Computed values

FePa$_{2}$GeO$_{8}$ (#65) by r2SCAN+U -> total magnetic moment per atom 0.00 μB/atom
Co8Ni3 (C2/m) by DFT-r2SCAN -> total magnetic moment per atom 1.52 μB/atom
V(PO$_{4}$)(OH) (#15) by r2SCAN+U -> total magnetic moment per atom 0.12 μB/atom
PbFe$_{2}$F$_{8}$ (#121) by r2SCAN+U -> total magnetic moment per atom 0.00 μB/atom
Ti$_{5}$Ga$_{2}$Sb$_{2}$ (#64) by DFT-r2SCAN -> total magnetic moment per atom 0.00 μB/atom
KBa$_{3}$RuO$_{6}$ (#167) by DFT-r2SCAN -> total magnetic moment per atom 0.00 μB/atom
TlTi$_{2}$Br$_{6}$ (#12) by r2SCAN+U+rVV10 -> total magnetic moment per atom 0.33 μB/atom
Rb$_{2}$LiCeI$_{6}$ (#225) by r2SCAN+U -> total magnetic moment per atom 0.10 μB/atom
LaFeC (#69) by r2SCAN+rVV10 -> total magnetic moment per atom 0.00 μB/atom
Fe2O3 (Ia-3) by r2SCAN+U -> total magnetic moment per atom 0.00 μB/atom [lab value: Fe2O3 (maghemite): saturation moment per atom 0.472 μB (powder)]
Ba$_{2}$TaO$_{5}$ (#62) by DFT-r2SCAN -> total magnetic moment per atom 0.12 μB/atom
Gd$_{2}$Co$_{3}$Si$_{5}$ (#72) by DFT-r2SCAN -> total magnetic moment per atom 0.00 μB/atom
Tl$_{4}$CeY$_{3}$S$_{8}$ (#166) by r2SCAN+rVV10 -> total magnetic moment per atom 0.06 μB/atom
Y6Sc2Al (P42/mnm) by DFT-r2SCAN -> total magnetic moment per atom 0.00 μB/atom
Sc$_{4}$NiGa (#11) by DFT-r2SCAN -> total magnetic moment per atom 0.00 μB/atom
K$_{2}$Ce$_{2}$S$_{5}$ (#64) by r2SCAN+rVV10 -> total magnetic moment per atom 0.00 μB/atom